Calculated properties

We ran r²SCAN on hydrogen interstitial (H_i) in amorphous Ga-Zn oxide with Ga:Zn = 5:1 (charge: -1, H–Ga bonds: 1.64 Å and 1.71 Å, nearest O to H: 2.25 Å) (remark: a learned potential made the glass; this method's wavenumbers just missed their lab check) and found that its harmonic ν_max of H is 1924 cm-1 and its QB(H) is -0.48 e.

When the gas-phase reaction SiF3(NEt2) → SiF3 + NEt2 is calculated with a collision-limit estimate on CCSD(T)//PBE0-D3(BJ) (remark: not checked against measurements), the log10 of an upper bound on the high-pressure rate constant in s⁻¹ at 200 °C is -29.6, the log10 of an upper bound on the high-pressure rate constant in s⁻¹ at 300 °C is -21.1 and the log10 of an upper bound on the high-pressure rate constant in s⁻¹ at 400 °C is -15.1.

We ran ωB97M-V//ωB97X-D3(BJ) on the gas-phase dissociation WCl3(OH) → WCl2(OH) + Cl (remark: not checked against measurements) and found that its BDE(0 K) is 3.77 eV.

When the reaction HfCl4 → HfCl3* + Cl* (opening one of the surface's Si-O bonds) on dried non-crystalline SiO₂ featuring exposed, strained Si sites and free OH groups at an areal density of 1.4 nm⁻² (lateral cell area: 1.45 nm²) is calculated with rev-vdW-DF2//r2SCAN+rVV10 (remark: not checked against measurements; one patch of a glass that a learned potential made; the slab has a lower form), the energy of the adsorbed products relative to the separated reactants is -2.61 eV.

When the carbon interstitial (Cᵢ) in AlOs (space group Pm-3m, #221) (p(CH₄) = p(H₂) = 1 bar, assuming no compound formation) is calculated with RPBE on rescaled r2SCAN geometries (remark: not checked against measurements), the log10 of the carbon solubility (atoms per host atom) at 100 °C is -30.1, the log10 of the carbon solubility (atoms per host atom) at 400 °C is -14.3 and the log10 of the carbon solubility (atoms per host atom) at 800 °C is -6.8.

We ran scalar-relativistic r2SCAN on an isolated neutral Sb–Hf atom pair (energetically most favorable electronic state identified) and found that its E(next) − E(lowest) for the electron configurations found at R = 2 Å is 0.55 eV, its E(next) − E(lowest) for the electron configurations found at R = 2.2 Å is 0.62 eV and its E(next) − E(lowest) for the electron configurations found at R = 2.4 Å is 0.55 eV.

We ran r2SCAN+rVV10 on the reaction O-H* + Zr(NMe2)4 → O-Zr(NMe2)3* + HNMe2 (first ligand exchange) on hydroxylated HfO₂ (monoclinic) (-111), 2.3 terminal + 2.3 bridging OH/nm^2 (1.31 nm² slab cell) and found that its Bader charge on the reacting Zr atom in the transition state is 2.49 e and its Bader charge on the reacting N atom in the transition state is -1.19 e.

When an O atom (bonded to 2 In and 1 Ga; 2.94 Å from the defect) at an O vacancy holding two H (charge +2; as one H on metal and a hydroxyl; the missing O was bonded to 1 In, 1 Ga and 1 Zn; nearest metals Ga at 1.8 Å, In at 2.1 Å, Zn at 2.6 Å, Ga at 3.1 Å and Zn at 3.8 Å) in low-density amorphous structure of InGaZnO₄ at 4.75 grams per cubic centimetre is calculated with r²SCAN (remark: not checked against measurements; a learned potential made the glass; without the cell's charged background, about 0.2 eV higher per unit of positive charge; with the core hole its sign may differ), the O 1s binding energy shift without final-state effects, relative to the O average in the defect-free film is 0.47 eV and the O 1s binding energy shift in the initial-state approximation, relative to the same atom without the defect is 0.39 eV.

When the gas-phase dissociation TiF2(OH)⁺ → TiF(OH) + F⁺ is calculated with ωB97M-V//ωB97X-D3(BJ) (remark: not checked against measurements), the dissociation energy at 0 K is 15.03 eV.

We ran PBE0-D3(BJ) on r2SCAN+rVV10 geometries on one H2 molecule in glassy Si₃N₄ (in one cell's bottleneck window, ringed by 4 silicon and 4 nitrogen atoms, centered 1.8 Å from the nearest atom of the unperturbed matrix, closest approach 1.87 Å between hydrogen and silicon) (remark: not checked against measurements; a learned potential made the glass; for the intact gas, which may also react with the glass) and found that its activation energy for permeation, from the gas phase to the top of the easiest path through the glass is 2.95 eV and its Ea for diffusion (highest transition state on the easiest route through the glass vs. the most stable site) is 2.88 eV.

We ran RPBE on silicon on a lattice site (Si_Co) in hcp cobalt (space group P6₃/mmc, #194) and found that its local magnetic moment on the solute atom is -0.1 μB and its defect-induced magnetic moment change ΔM is -3.1 μB.

We ran r²SCAN on F segregant at the Σ3 (112)[1-10] STGB in bcc Mo (best interstitial site found, one segregated atom per 0.73 nm² of boundary plane) (remark: this method missed its lab check) and found that its segregation energy relative to a substitutional site in bulk Mo (negative = favorable segregation) is -0.98 eV.